DFT results

According to LDA, Pca2₁ ZrO$_{2}$ with 6.25% Sn on the cation sites (film orientation (001), biaxial strain +2%, one Zr$_{30}$Sn$_{2}$O$_{64}$ SQS, switching path: uniform, via tetragonal) (remark: not checked against measurements; the tetragonal structure is no minimum here, so the path may pass by others) has a barrier height for polarization switching of 39.4 meV per formula unit, a ΔE between final and initial polarization states, E$_{final}$ − E$_{initial}$, with dopants kept on their original sites of 1.4 meV per formula unit and a spontaneous polarization P$_{s}$ (half the switched charge along c) of 47.2 μC cm⁻².
At the LDA level, Be/Hf co-substituted wurtzite GaN with cation-site fractions of 8.33% Be and 8.33% Hf (0 GPa, one Ga$_{40}$Be$_{4}$Hf$_{4}$N$_{48}$ quasirandom supercell, spatially uniform +P to −P switching through P6_3/mmc) (remark: not checked against measurements) shows a barrier height for polarization switching of 362.3 meV per formula unit, a ΔE between final and initial polarization states, E$_{final}$ − E$_{initial}$, with dopants kept on their original sites of -5.9 meV per formula unit and a spontaneous polarization P$_{s}$ (half the switched charge along c) of 132.5 μC cm⁻².
At the HSE06 on r2SCAN+rVV10 geometries level, polar orthorhombic (Pca21) HfO2 with Ca on 6.25% of the cation sites and compensating vacancies on 3.12% of the O sites ((111) film at +2% biaxial strain, one quasi-random Hf30Ca2O62 cell, lowest unconstrained path found for polarization reversal in 32 formula units) (remark: not checked against measurements; the path passes a structure below both polar states) shows a barrier height for polarization switching of 29.1 meV per formula unit.
At the HSE06 on r2SCAN+rVV10 geometries level, ZrO$_{2}$:(V,N) in the polar Pca2₁ phase, 3.12% cation-site V and 1.56% anion-site N (unstressed, one Zr$_{31}$VO$_{63}$N SQS, uniform polarization inversion, polar → tetragonal → reversed polar) (remark: not checked against measurements) shows a barrier height for polarization switching of 39.5 meV per formula unit.
At the r2SCAN+rVV10 level, wurtzite GaN with Li on 2.08% of the cation sites and Si on 4.17% of the cation sites (stress-free, one quasi-random Ga45Si2LiN48 cell, uniform polarization reversal through the layered hexagonal structure) (remark: not checked against measurements) shows a barrier height for polarization switching of 471.3 meV per formula unit, a ΔE between final and initial polarization states, E$_{final}$ − E$_{initial}$, with dopants kept on their original sites of -0.1 meV per formula unit and a spontaneous polarization P$_{s}$ (half the switched charge along c) of 134.9 μC cm⁻².
At the r2SCAN level, polar Pca2₁ Hf$_{0.5}$Zr$_{0.5}$O$_{2}$ containing Ba on 3.12% of cation sites together with compensating O-site vacancies on 1.56% of O sites ((111) film, biaxial strain ε = -3%, one Zr$_{16}$Hf$_{15}$BaO$_{63}$ quasirandom cell, lowest-lying unconstrained +P to −P path found, 32 f.u.) (remark: not checked against measurements) shows a barrier height for polarization switching of 22.6 meV per formula unit.
At the HSE06 on r2SCAN+rVV10 geometries level, Al$_{0.75}$Sc$_{0.25}$N (wurtzite), Zr content 6.25% of cation sites, compensating cation vacancies 2.08% of cation sites ((0001) film, biaxial strain ε = -1%, one Al$_{32}$Sc$_{12}$Zr$_{3}$N$_{48}$ quasirandom cell, lowest-lying unconstrained +P to −P path found, 48 f.u.) (remark: not checked against measurements) shows a barrier height for polarization switching of 61.1 meV per formula unit.
According to r2SCAN, polar Pca2₁ HfO$_{2}$ containing La on 6.25% of cation sites together with compensating O-site vacancies on 1.56% of O sites (Hf$_{30}$La$_{2}$O$_{63}$ SQS (one configuration), (001) film strained biaxially by -1%, collective polarization reversal with role reversal of polar and spacer layers) (remark: not checked against measurements) has a barrier height for polarization switching of 76.6 meV per formula unit, a ΔE between final and initial polarization states, E$_{final}$ − E$_{initial}$, with dopants kept on their original sites of 35.3 meV per formula unit and a spontaneous polarization P$_{s}$ (half the switched charge along c) of 49.8 μC cm⁻².
According to PBEsol, B/Y co-substituted wurtzite AlN with cation-site fractions of 4.17% B and 4.17% Y (no applied stress, one quasirandom Al$_{44}$B$_{2}$Y$_{2}$N$_{48}$ supercell, lowest-energy route found for polarity inversion of 48 f.u., path unconstrained) (remark: not checked against measurements) has a barrier height for polarization switching of 75.7 meV per formula unit.
According to LDA, Mg/Ti co-substituted wurtzite GaN with cation-site fractions of 16.7% Mg and 16.7% Ti (film orientation (0001), biaxial strain -2%, one Ga$_{32}$Mg$_{8}$Ti$_{8}$N$_{48}$ SQS, switching path: uniform, via layered hexagonal) (remark: not checked against measurements) has a barrier height for polarization switching of 490.5 meV per formula unit, a ΔE between final and initial polarization states, E$_{final}$ − E$_{initial}$, with dopants kept on their original sites of 0.9 meV per formula unit and a spontaneous polarization P$_{s}$ (half the switched charge along c) of 138.6 μC cm⁻².
According to LDA, Mg/Zr co-substituted wurtzite AlN with cation-site fractions of 16.7% Mg and 16.7% Zr ((0001) film, biaxial strain ε = -2%, one Al$_{32}$Mg$_{8}$Zr$_{8}$N$_{48}$ quasirandom cell, lowest-lying unconstrained +P to −P path found, 48 f.u.) (remark: not checked against measurements) has a barrier height for polarization switching of 72.9 meV per formula unit.
At the PBEsol level, polar orthorhombic (Pca21) ZrO2 with Ti on 12.5% of the cation sites ((001) film at 0% biaxial strain, one quasi-random Zr28Ti4O64 cell, uniform polarization reversal through the tetragonal structure) (remark: not checked against measurements) shows a barrier height for polarization switching of 37.7 meV per formula unit, a ΔE between final and initial polarization states, E$_{final}$ − E$_{initial}$, with dopants kept on their original sites of 3.5 meV per formula unit and a spontaneous polarization P$_{s}$ (half the switched charge along c) of 53.2 μC cm⁻².
At the r2SCAN+rVV10 level, Pca2₁ HfO$_{2}$ with 12.5% Ce on the cation sites ((001) film, -2% biaxial strain, Hf$_{28}$Ce$_{4}$O$_{64}$ SQS cell, homogeneous polarization switching via Pbcm with O crossing the cation planes) (remark: not checked against measurements) shows a barrier height for polarization switching of 147.0 meV per formula unit, a ΔE between final and initial polarization states, E$_{final}$ − E$_{initial}$, with dopants kept on their original sites of -0.2 meV per formula unit and a spontaneous polarization P$_{s}$ (half the switched charge along c) of 71.1 μC cm⁻².
At the r2SCAN level, HfO$_{2}$:(Y,H) in the polar Pca2₁ phase, 6.25% cation-site Y and 3.12% anion-site H (no applied stress, one quasirandom Hf$_{30}$Y$_{2}$O$_{62}$H$_{2}$ supercell, lowest-energy route found for polarity inversion of 32 f.u., path unconstrained) (remark: not checked against measurements) shows a barrier height for polarization switching of 51.0 meV per formula unit.
At the r2SCAN level, wurtzite ZnO alloyed with Cd at 8.33% of the cation sites (film orientation (0001), biaxial strain -1%, one Zn$_{44}$Cd$_{4}$O$_{48}$ SQS, switching path: uniform, via layered hexagonal) (remark: not checked against measurements) shows a barrier height for polarization switching of 294.6 meV per formula unit, a ΔE between final and initial polarization states, E$_{final}$ − E$_{initial}$, with dopants kept on their original sites of 0.0 meV per formula unit and a spontaneous polarization P$_{s}$ (half the switched charge along c) of 87.1 μC cm⁻².
According to HSE06 on r2SCAN+rVV10 geometries, Mg,Nb-codoped polar orthorhombic ZrO$_{2}$ (Pca2₁) with 6.25% Mg and 12.5% Nb on the cation sites (unstressed, one Zr$_{26}$Nb$_{4}$Mg$_{2}$O$_{64}$ SQS, uniform polarization inversion, polar → tetragonal → reversed polar) (remark: not checked against measurements) has a barrier height for polarization switching of 27.0 meV per formula unit.